Calculated properties

formula  space group  system  functional  remark  result
PdIn6Ga2O8 (palladium indium gallium oxide)  Fm-3m  holes in the valence band  r2SCAN + SOC  The undoped crystal's own electrons and holes change the coefficient by 10 μV/K or more up to 10¹⁸ per cm³ at 900 K, and the second set's often at heavier doping and lower temperature too. Those values hang on the gap, and on giving electrons and holes the same relaxation time. r2SCAN usually makes a gap too narrow. HSE06 gives these bands a gap of 1.86 eV; The holes are so heavy that they may hop rather than move in bands, which the calculation assumes  S (300 K, doping 1e+18 cm⁻³) 864 μV/K; S (300 K, doping 1e+19 cm⁻³) 666 μV/K; S (300 K, doping 1e+20 cm⁻³) 467 μV/K; S (300 K, doping 1e+21 cm⁻³) 268 μV/K
cubic perovskite AgNbO3  -  holes in the valence band  HSE06 + SOC  -  S (300 K, doping 1e+18 cm⁻³) 656 μV/K; S (300 K, doping 1e+19 cm⁻³) 458 μV/K; S (300 K, doping 1e+20 cm⁻³) 265 μV/K; S (300 K, doping 1e+21 cm⁻³) 109 μV/K
BaMg5Sb4 (barium magnesium antimonide)  P-3m1  holes in the valence band  r2SCAN + SOC  The undoped crystal's own electrons and holes change the coefficient by 10 μV/K or more up to 10¹⁸ per cm³ at 600 K and up to 10¹⁹ at 900 K, and the second set's often at heavier doping and lower temperature too. Those values, of which some even have their sign reversed, hang on the gap, and on giving electrons and holes the same relaxation time. r2SCAN usually makes a gap too narrow. HSE06 gives these bands a gap of 0.65 eV  S (300 K, doping 1e+18 cm⁻³) 364 μV/K; S (300 K, doping 1e+19 cm⁻³) 183 μV/K; S (300 K, doping 1e+20 cm⁻³) 75 μV/K; S (300 K, doping 1e+21 cm⁻³) 19 μV/K
ZnMoO4 (zinc molybdenum oxide)  P2/c  holes in the valence band  r2SCAN + SOC  -  S (300 K, doping 1e+18 cm⁻³) 748 μV/K; S (300 K, doping 1e+19 cm⁻³) 550 μV/K; S (300 K, doping 1e+20 cm⁻³) 354 μV/K; S (300 K, doping 1e+21 cm⁻³) 166 μV/K
Pb2CdUO6 (lead cadmium uranium oxide)  P2_1/c  holes in the valence band  HSE06 + SOC  -  S (300 K, doping 1e+18 cm⁻³) 598 μV/K; S (300 K, doping 1e+19 cm⁻³) 402 μV/K; S (300 K, doping 1e+20 cm⁻³) 218 μV/K; S (300 K, doping 1e+21 cm⁻³) 84 μV/K
Hg3BeS4 (mercury beryllium sulfide)  I-42m  holes in the valence band  r2SCAN + SOC  The undoped crystal's own electrons and holes change the coefficient by 10 μV/K or more up to 10¹⁸ per cm³ at 900 K, and the second set's often at heavier doping and lower temperature too. Those values hang on the gap, and on giving electrons and holes the same relaxation time. r2SCAN usually makes a gap too narrow. HSE06 gives these bands a gap of 1.38 eV  S (300 K, doping 1e+18 cm⁻³) 552 μV/K; S (300 K, doping 1e+19 cm⁻³) 357 μV/K; S (300 K, doping 1e+20 cm⁻³) 187 μV/K; S (300 K, doping 1e+21 cm⁻³) 82 μV/K
Cl1 F6 Na3 Sn2  R-3c  holes in the valence band  HSE06 + SOC  -  S (300 K, doping 1e+18 cm⁻³) 682 μV/K; S (300 K, doping 1e+19 cm⁻³) 483 μV/K; S (300 K, doping 1e+20 cm⁻³) 286 μV/K; S (300 K, doping 1e+21 cm⁻³) 99 μV/K
pyrite-type PtSb2  Pa-3  holes  HSE06 + SOC  -  S (300 K, doping 1e+18 cm⁻³) 220 μV/K; S (300 K, doping 1e+19 cm⁻³) 280 μV/K; S (300 K, doping 1e+20 cm⁻³) 149 μV/K; S (300 K, doping 1e+21 cm⁻³) 45 μV/K
Cs2 Se4 Si1  C2/m  electron carriers  HSE06 + SOC  -  S (300 K, doping 1e+18 cm⁻³) -586 μV/K; S (300 K, doping 1e+19 cm⁻³) -388 μV/K; S (300 K, doping 1e+20 cm⁻³) -194 μV/K; S (300 K, doping 1e+21 cm⁻³) -37 μV/K
B3 In1 O6  C2  electron carriers  r2SCAN + SOC  -  S (300 K, doping 1e+18 cm⁻³) -430 μV/K; S (300 K, doping 1e+19 cm⁻³) -238 μV/K; S (300 K, doping 1e+20 cm⁻³) -82 μV/K
SrO2 (strontium oxide)  C2/c  holes in the valence band  r2SCAN + SOC  -  S (300 K, doping 1e+18 cm⁻³) 783 μV/K; S (300 K, doping 1e+19 cm⁻³) 585 μV/K; S (300 K, doping 1e+20 cm⁻³) 387 μV/K; S (300 K, doping 1e+21 cm⁻³) 198 μV/K
Hf2Ru3Sb2 (hafnium ruthenium antimonide)  R3m  electron carriers  r2SCAN + SOC  The undoped crystal's own electrons and holes change the coefficient by 10 μV/K or more up to 10¹⁹ per cm³ at 600 K and up to 10²⁰ at 900 K, and the second set's often at heavier doping and lower temperature too. Those values, of which some even have their sign reversed, hang on the gap, and on giving electrons and holes the same relaxation time. HSE06 gives these bands a gap of 1.05 eV  S (300 K, doping 1e+18 cm⁻³) -798 μV/K; S (300 K, doping 1e+19 cm⁻³) -600 μV/K; S (300 K, doping 1e+20 cm⁻³) -402 μV/K; S (300 K, doping 1e+21 cm⁻³) -210 μV/K
Mo1 Se2 Te6 W3  P3m1  holes in the valence band  r2SCAN + SOC  The undoped crystal's own electrons and holes change the coefficient by 10 μV/K or more up to 10¹⁹ per cm³ at 300 K, up to 10¹⁹ at 600 K and up to 10²⁰ at 900 K, and the second set's often at heavier doping and lower temperature too. Those values, of which some even have their sign reversed, hang on the gap, and on giving electrons and holes the same relaxation time. r2SCAN usually makes a gap too narrow. HSE06 gives these bands a gap of 0.30 eV  S (300 K, doping 1e+18 cm⁻³) 106 μV/K; S (300 K, doping 1e+19 cm⁻³) 247 μV/K; S (300 K, doping 1e+20 cm⁻³) 77 μV/K; S (300 K, doping 1e+21 cm⁻³) 28 μV/K
BaZnOS  Cmcm  electrons  HSE06 + SOC  -  S (300 K, doping 1e+18 cm⁻³) -402 μV/K; S (300 K, doping 1e+19 cm⁻³) -212 μV/K; S (300 K, doping 1e+20 cm⁻³) -70 μV/K
Ca3 Ge1 N3  R-3  electron carriers  r2SCAN + SOC  The undoped crystal's own electrons and holes change the coefficient by 10 μV/K or more up to 10¹⁹ per cm³ at 900 K, and the second set's often at heavier doping and lower temperature too. Those values hang on the gap, and on giving electrons and holes the same relaxation time. r2SCAN usually makes a gap too narrow. HSE06 gives these bands a gap of 1.26 eV  S (300 K, doping 1e+18 cm⁻³) -481 μV/K; S (300 K, doping 1e+19 cm⁻³) -285 μV/K; S (300 K, doping 1e+20 cm⁻³) -112 μV/K; S (300 K, doping 1e+21 cm⁻³) -24 μV/K
N2 O3 Zr3  Cmcm  holes in the valence band  HSE06 + SOC  -  S (300 K, doping 1e+18 cm⁻³) 644 μV/K; S (300 K, doping 1e+19 cm⁻³) 446 μV/K; S (300 K, doping 1e+20 cm⁻³) 258 μV/K; S (300 K, doping 1e+21 cm⁻³) 117 μV/K
BiIn3S4 (bismuth indium sulfide)  Cc  electron carriers  r2SCAN + SOC  The undoped crystal's own electrons and holes change the coefficient by 10 μV/K or more up to 10¹⁸ per cm³ at 900 K, and the second set's often at heavier doping and lower temperature too. Those values hang on the gap, and on giving electrons and holes the same relaxation time. r2SCAN usually makes a gap too narrow. HSE06 gives these bands a gap of 1.05 eV  S (300 K, doping 1e+18 cm⁻³) -338 μV/K; S (300 K, doping 1e+19 cm⁻³) -155 μV/K; S (300 K, doping 1e+20 cm⁻³) -44 μV/K
eitelite Na2Mg(CO3)2  -  electron carriers  HSE06 + SOC  -  S (300 K, doping 1e+18 cm⁻³) -514 μV/K; S (300 K, doping 1e+19 cm⁻³) -317 μV/K; S (300 K, doping 1e+20 cm⁻³) -139 μV/K; S (300 K, doping 1e+21 cm⁻³) -37 μV/K
F1 Nb1 O4 Zr1  P222_1  electron carriers  HSE06 + SOC  -  S (300 K, doping 1e+18 cm⁻³) -660 μV/K; S (300 K, doping 1e+19 cm⁻³) -462 μV/K; S (300 K, doping 1e+20 cm⁻³) -267 μV/K; S (300 K, doping 1e+21 cm⁻³) -98 μV/K
alpha-Sn  Fd-3m  holes in the valence band  HSE06 + SOC  -  S (300 K, doping 1e+18 cm⁻³) -96 μV/K; S (300 K, doping 1e+19 cm⁻³) 120 μV/K; S (300 K, doping 1e+20 cm⁻³) 57 μV/K
As1 O8 V1 Y2  I-4m2  holes in the valence band  r2SCAN + SOC  -  S (300 K, doping 1e+18 cm⁻³) 713 μV/K; S (300 K, doping 1e+19 cm⁻³) 515 μV/K; S (300 K, doping 1e+20 cm⁻³) 319 μV/K; S (300 K, doping 1e+21 cm⁻³) 149 μV/K
Cu2CrS4 (copper chromium sulfide)  I-42m  electron carriers  r2SCAN + SOC  The undoped crystal's own electrons and holes change the coefficient by 10 μV/K or more up to 10²⁰ per cm³ at 600 K and up to 10²⁰ at 900 K, and the second set's often at heavier doping and lower temperature too. Those values, of which some even have their sign reversed, hang on the gap, and on giving electrons and holes the same relaxation time. r2SCAN usually makes a gap too narrow. HSE06 gives these bands a gap of 1.15 eV  S (300 K, doping 1e+18 cm⁻³) -583 μV/K; S (300 K, doping 1e+19 cm⁻³) -397 μV/K; S (300 K, doping 1e+20 cm⁻³) -218 μV/K; S (300 K, doping 1e+21 cm⁻³) -116 μV/K
intermetallic ZrTi2Ni9  R-3m  electron carriers  HSE06 + SOC  -  S (300 K, doping 1e+18 cm⁻³) -5 μV/K; S (300 K, doping 1e+19 cm⁻³) -5 μV/K; S (300 K, doping 1e+20 cm⁻³) -5 μV/K; S (300 K, doping 1e+21 cm⁻³) -5 μV/K
ZnAl2O4 spinel  Fd-3m  electron carriers  r2SCAN + SOC  -  S (300 K, doping 1e+18 cm⁻³) -367 μV/K; S (300 K, doping 1e+19 cm⁻³) -180 μV/K; S (300 K, doping 1e+20 cm⁻³) -53 μV/K
K1 O2 Sb1  C2/c  holes in the valence band  HSE06 + SOC  -  S (300 K, doping 1e+18 cm⁻³) 675 μV/K; S (300 K, doping 1e+19 cm⁻³) 477 μV/K; S (300 K, doping 1e+20 cm⁻³) 281 μV/K; S (300 K, doping 1e+21 cm⁻³) 110 μV/K
KNO3  R3m  electrons  r2SCAN + SOC  -  S (300 K, doping 1e+18 cm⁻³) -643 μV/K; S (300 K, doping 1e+19 cm⁻³) -446 μV/K; S (300 K, doping 1e+20 cm⁻³) -252 μV/K; S (300 K, doping 1e+21 cm⁻³) -89 μV/K
Ag1 As1 S3 Zn1  Cc  electron carriers  HSE06 + SOC  -  S (300 K, doping 1e+18 cm⁻³) -527 μV/K; S (300 K, doping 1e+19 cm⁻³) -338 μV/K; S (300 K, doping 1e+20 cm⁻³) -191 μV/K; S (300 K, doping 1e+21 cm⁻³) -83 μV/K
B1 Ca2 F1 N2  Pnma  electron carriers  r2SCAN + SOC  -  S (300 K, doping 1e+18 cm⁻³) -560 μV/K; S (300 K, doping 1e+19 cm⁻³) -363 μV/K; S (300 K, doping 1e+20 cm⁻³) -177 μV/K; S (300 K, doping 1e+21 cm⁻³) -53 μV/K
Ag2 Mo3 O16 Te3  C2  electron carriers  HSE06 + SOC  -  S (300 K, doping 1e+18 cm⁻³) -599 μV/K; S (300 K, doping 1e+19 cm⁻³) -401 μV/K; S (300 K, doping 1e+20 cm⁻³) -208 μV/K; S (300 K, doping 1e+21 cm⁻³) -44 μV/K
BaYCuTe3 (barium yttrium copper telluride)  Cmcm  electron carriers  r2SCAN + SOC  The undoped crystal's own electrons and holes change the coefficient by 10 μV/K or more up to 10¹⁸ per cm³ at 600 K and up to 10¹⁹ at 900 K, and the second set's often at heavier doping and lower temperature too. Those values hang on the gap, and on giving electrons and holes the same relaxation time. r2SCAN usually makes a gap too narrow. HSE06 gives these bands a gap of 0.90 eV  S (300 K, doping 1e+18 cm⁻³) -422 μV/K; S (300 K, doping 1e+19 cm⁻³) -229 μV/K; S (300 K, doping 1e+20 cm⁻³) -78 μV/K
NbVO5 (niobium vanadium oxide)  P4/nmm  holes in the valence band  r2SCAN + SOC  -  S (300 K, doping 1e+18 cm⁻³) 728 μV/K; S (300 K, doping 1e+19 cm⁻³) 530 μV/K; S (300 K, doping 1e+20 cm⁻³) 337 μV/K; S (300 K, doping 1e+21 cm⁻³) 158 μV/K
HgZnSeS  R3m  holes  r2SCAN + SOC  The undoped crystal's own electrons and holes change the coefficient by 10 μV/K or more up to 10¹⁸ per cm³ at 600 K and up to 10¹⁹ at 900 K, and the second set's often at heavier doping and lower temperature too. Those values hang on the gap, and on giving electrons and holes the same relaxation time. r2SCAN usually makes a gap too narrow. HSE06 gives these bands a gap of 1.18 eV  S (300 K, doping 1e+18 cm⁻³) 522 μV/K; S (300 K, doping 1e+19 cm⁻³) 328 μV/K; S (300 K, doping 1e+20 cm⁻³) 157 μV/K; S (300 K, doping 1e+21 cm⁻³) 59 μV/K